Calculations on ScRhGa4 [Cmcm, no. 63] with r²SCAN yield an electric field gradient Vzz at Sc of 2.36 ×10²¹ V/m², a Sc quadrupolar asymmetry parameter ηQ of 0.46, a Sc NQCC (absolute value) of 12.6 MHz, a highest Sc NQR frequency of 2.64 MHz, an electric field gradient Vzz at Rh of 4.87 ×10²¹ V/m² and a Rh quadrupolar asymmetry parameter ηQ of 0.20.
With r²SCAN, we obtain for Ta2Nb5Ru [Pbam, no. 55] an electric field gradient Vzz at Ta of 5.14 ×10²¹ V/m², a Ta quadrupolar asymmetry parameter ηQ of 0.02, a Ta NQCC (absolute value) of 394 MHz, a highest Ta NQR frequency of 84.4 MHz, an electric field gradient Vzz at Ru of 7.54 ×10²¹ V/m² and a Ru quadrupolar asymmetry parameter ηQ of 0.07.
With r²SCAN+rVV10, we obtain for TaNbSe4 [C2/m, no. 12] an electric field gradient Vzz at Ta of -18.2 ×10²¹ V/m², a Ta quadrupolar asymmetry parameter ηQ of 0.02, a Ta NQCC (absolute value) of 1396 MHz, a highest Ta NQR frequency of 299 MHz, an electric field gradient Vzz at Nb of -7.54 ×10²¹ V/m² and a Nb quadrupolar asymmetry parameter ηQ of 0.00.
Calculations on YFeAl5 [P4/mmm, no. 123] with r²SCAN yield an electric field gradient Vzz at Y of -1.58 ×10²¹ V/m², an Y quadrupolar asymmetry parameter ηQ of 0.00, an electric field gradient Vzz at Fe of 1.78 ×10²¹ V/m² and a Fe quadrupolar asymmetry parameter ηQ of 0.00.
With r²SCAN, we obtain for CsPdH2 [Cmcm] an electric field gradient Vzz at Cs of 7.26 ×10²¹ V/m², a Cs quadrupolar asymmetry parameter ηQ of 0.89, a Cs NQCC (absolute value) of 0.602 MHz, a highest Cs NQR frequency of 0.118 MHz, an electric field gradient Vzz at Pd of 18.0 ×10²¹ V/m² and a Pd quadrupolar asymmetry parameter ηQ of 0.67.
With r²SCAN, we obtain for Ti4CoBi2 [I4/mcm, no. 140] an electric field gradient Vzz at Ti of 2.84 ×10²¹ V/m², a Ti quadrupolar asymmetry parameter ηQ of 0.57, a Ti NQCC (absolute value) of 16.9 MHz, a highest Ti NQR frequency of 3.51 MHz, an electric field gradient Vzz at Co of 1.80 ×10²¹ V/m² and a Co quadrupolar asymmetry parameter ηQ of 0.02.
With r²SCAN+rVV10, we obtain for CsLa2AgS4 [Cmcm, no. 63] an electric field gradient Vzz at Cs of -2.74 ×10²¹ V/m², a Cs quadrupolar asymmetry parameter ηQ of 0.29, a Cs NQCC (absolute value) of 0.227 MHz, a highest Cs NQR frequency of 0.048 MHz, an electric field gradient Vzz at Ag of -3.92 ×10²¹ V/m² and an Ag quadrupolar asymmetry parameter ηQ of 0.00.
Calculations on La2Zn5In [Cmcm, no. 63] with r²SCAN yield an electric field gradient Vzz at In of 0.84 ×10²¹ V/m², an In quadrupolar asymmetry parameter ηQ of 0.18, an In NQCC (absolute value) of 15.7 MHz and a highest In NQR frequency of 2.61 MHz.
Calculations on Cr3NiB3 [Cmcm, no. 63] with r²SCAN yield an electric field gradient Vzz at Ni of -1.95 ×10²¹ V/m², a Ni quadrupolar asymmetry parameter ηQ of 0.53, a Ni NQCC (absolute value) of 7.66 MHz and a highest Ni NQR frequency of 4.00 MHz.
Calculations on Mg2NiIr3Si4 [P-4m2] with r²SCAN yield an electric field gradient Vzz at Mg of 0.83 ×10²¹ V/m², a Mg quadrupolar asymmetry parameter ηQ of 0.07, a Mg NQCC (absolute value) of 3.97 MHz and a highest Mg NQR frequency of 1.19 MHz.
Calculations on Rb2PdF6 [Fm-3m, no. 225] with r²SCAN yield an electric field gradient Vzz at Rb of 0.00 ×10²¹ V/m², an electric field gradient Vzz at Pd of 0.00 ×10²¹ V/m², an electric field gradient Vzz at F of 21.0 ×10²¹ V/m² and a F quadrupolar asymmetry parameter ηQ of 0.00.
With r²SCAN+rVV10, we obtain for LaYSb [I4/mmm, no. 139] an electric field gradient Vzz at La of -3.51 ×10²¹ V/m², a La quadrupolar asymmetry parameter ηQ of 0.00, a La NQCC (absolute value) of 17.5 MHz, a highest La NQR frequency of 3.75 MHz, an electric field gradient Vzz at Y of 1.60 ×10²¹ V/m² and an Y quadrupolar asymmetry parameter ηQ of 0.76.
Calculations on Y4GeTe2Se [P2/m, no. 10] with r²SCAN+rVV10 yield an electric field gradient Vzz at Ge of -0.71 ×10²¹ V/m², a Ge quadrupolar asymmetry parameter ηQ of 0.94, a Ge NQCC (absolute value) of 3.37 MHz, a highest Ge NQR frequency of 0.520 MHz, an electric field gradient Vzz at Se of -1.38 ×10²¹ V/m² and a Se quadrupolar asymmetry parameter ηQ of 0.63.
With r²SCAN, we obtain for Rb4KPd3F12 [Im-3m, no. 229] an electric field gradient Vzz at Rb of 1.34 ×10²¹ V/m², a Rb quadrupolar asymmetry parameter ηQ of 0.00, a Rb NQCC (absolute value) of 4.34 MHz, a highest Rb NQR frequency of 2.17 MHz and an electric field gradient Vzz at K of 0.00 ×10²¹ V/m².
With r²SCAN, we obtain for MgHf3Zr4N8 [R-3m, no. 166] an electric field gradient Vzz at Mg of 0.05 ×10²¹ V/m², a Mg quadrupolar asymmetry parameter ηQ of 0.00, a Mg NQCC (absolute value) of 0.247 MHz, a highest Mg NQR frequency of 0.074 MHz, an electric field gradient Vzz at Hf of 2.34 ×10²¹ V/m² and a Hf quadrupolar asymmetry parameter ηQ of 0.93.
With r²SCAN, we obtain for NiRhIn2 [P4/mmm] an electric field gradient Vzz at In of -4.87 ×10²¹ V/m², an In quadrupolar asymmetry parameter ηQ of 0.61, an In NQCC (absolute value) of 91.0 MHz and a highest In NQR frequency of 14.7 MHz.